Computed values

NpRh2Ge2 [I4/mmm], (100) surface, 6.1 Å film | DFT-r2SCAN (remark: doubtful: the cell isn't fully relaxed) | surface energy: 1.75 J/m²
Ag3Zn2F8 [C2/m], (110) surface, 11.1 Å film | DFT-r2SCAN (remark: doubtful: it includes the strain energy of another functional's geometry) | surface energy: 0.29 J/m²
HgZn4Se2Te3 [R3m], (11-20) surface, 4.2 Å film | DFT-HSE06 | surface energy: 0.15 J/m²
(100) orthorhombic PbCl2 surface, thickness t = 7.7 Å | DFT-r2SCAN | surface energy: 0.18 J/m²
(110) tetragonal Zr3S surface [I-4], thickness t = 15.2 Å | DFT-HSE06 (remark: doubtful: it includes the strain energy of another functional's geometry) | surface energy: 1.62 J/m²
(110) tetragonal NbIr8 surface [I4/mmm], thickness t = 5.8 Å | r2SCAN+SOC (remark: doubtful: it includes the strain energy of another functional's geometry) | surface energy: 2.94 J/m²
(101) tetragonal NbPd2Al3 surface [P4/mmm], thickness t = 11.3 Å | PET-OMat-S (machine-learned potential) | surface energy: 1.64 J/m²
(110) tetragonal Sc2IrPt surface [P4/mmm], thickness t = 4.5 Å | WC (remark: doubtful: it includes the strain energy of another functional's geometry) | surface energy: 1.55 J/m²
Au6Ag2Ge [Cmmm], (010) surface, 14.1 Å film | DFT-PBEsol | surface energy: 1.07 J/m²
(100) orthorhombic NbIr surface [Pmma], thickness t = 13.7 Å | TM (remark: doubtful: it includes the strain energy of another functional's geometry) | surface energy: 2.70 J/m²
TaNbNi [Fddd], (100) surface, 7.5 Å film | DFT-r2SCAN | surface energy: 2.59 J/m²
(100) tetragonal Y3Ge2 surface [P4/mbm], thickness t = 7.5 Å | HISS (remark: doubtful: it includes the strain energy of another functional's geometry) | surface energy: 1.32 J/m²